[ωB97M(2)//PBE0-D3(BJ)] the gas-phase reaction Ga(NiPr2)3 → GaH(NiPr2)2 + iPrN=CMe2 (remark: not checked against measurements): enthalpy of reaction at 298 K = 83.2 kJ mol⁻¹
[ωB97M-V//ωB97X-D3(BJ)] the gas-phase insertion TaI5 + SiF2 → Ta(SiF2I)I4 (remark: this method missed its lab check on transition metals' reaction enthalpies; the bond is only partly broken in the product): ΔH_rxn at 298 K = -115.4 kJ mol⁻¹, molar Gibbs energy change on reaction at 100 °C and a pressure of 1 bar = -49.7 kJ mol⁻¹, molar Gibbs energy change on reaction at 200 °C and a pressure of 1 bar = -31.6 kJ mol⁻¹, molar Gibbs energy change on reaction at 300 °C and a pressure of 1 bar = -13.6 kJ mol⁻¹, molar Gibbs energy change on reaction at 400 °C and a pressure of 1 bar = 4.3 kJ mol⁻¹
[r2SCAN-D4//PBE0-D3(BJ)] gas-phase reaction SiH2I2 + HF → SiH2FI + HI: enthalpy of reaction at 298 K = -54.2 kJ mol⁻¹
[PBE0-D3(BJ)] gas-phase reaction Al(CH3CH(CH2)CH3)2(CH3) → AlH(CH3CH(CH2)CH3)(CH3) + CH3C(CH2)CH3 (remark: the same calculation in ωB97M-V missed its lab check): enthalpy of reaction at 298 K = 113.1 kJ mol⁻¹, ΔS_rxn (298 K, 1 bar) = 174 J/(mol K)
[PBE0-D3(BJ)//ωB97X-D3(BJ)] silyl-transfer reaction Zn(C2H5)2 + SiH2Cl2 → Zn(SiHCl2)(C2H5) + C2H6 in the gas phase (remark: not checked against measurements): ΔH_rxn at 298 K = -57.3 kJ mol⁻¹
[ωB97M(2)//PBE0-D3(BJ)] gas-phase reaction SbH2(NiPr2) → SbH2(NHiPr) + propene (remark: not checked against measurements): enthalpy of reaction at 298 K = 64.7 kJ mol⁻¹
[r2SCAN-D4//PBE0-D3(BJ)] gas-phase reaction SiH2Me2 → SiMe2 + H2: enthalpy of reaction at 298 K = 246.0 kJ mol⁻¹
[r2SCAN-D4//ωB97X-D3(BJ)] the gas-phase reaction MoOCl4 + Si(CH3)(OSiH3)3 → MoO(CH3)Cl3 + SiCl(OSiH3)3, second reactant: a molecular model of a methyl; surface modeled: a low-k organosilicate (remark: not checked against measurements): ΔH_rxn at 298 K = 7.7 kJ mol⁻¹